Compound, Space group, Method, Result
Cs2LiAlCl6, P-3m1, r²SCAN+rVV10, conduction-band density-of-states effective mass 0.66 m₀; effective DOS Nc (T = 300 K) 1.3e+19 per cm³; energy separation to the next conduction band 1.58 eV; mh* 2.6 m₀; mh* (DOS) 2.3 m₀; valence band effective density of states Nv at 300 K 8.8e+19 per cm³
Y4U2O11, C2, r²SCAN+U, conduction-band density-of-states effective mass 11 m₀; effective DOS Nc (T = 300 K) 8.7e+20 per cm³; energy offset of the next same-spin conduction band 0.06 eV; energy of the opposite-spin conduction band minimum above the CBM 0.48 eV; mh* 17 m₀; mh* (DOS) 7.4 m₀